Computed values

amorphous InGaZnO_x (In/Ga/Zn molar ratio 2/1/3), O atom (bonded to 2 In, 1 Ga and 1 Zn; 3.93 Å from the defect) at interstitial H (charge -1; as a hydroxyl; nearest metals Ga at 2.3 Å, In at 2.7 Å, Zn at 2.7 Å, In at 2.9 Å and In at 3.0 Å)
functional: LAK on r2SCAN geometries
remark: such values missed their lab check; a learned potential made the glass; the structure isn't a minimum in HSE06; it may ionize in a larger cell; metals trap two of the electrons, and in HSE06 such forms are almost never as stable as charge +1
¹⁷O quadrupolar coupling constant C_Q: -1.98 MHz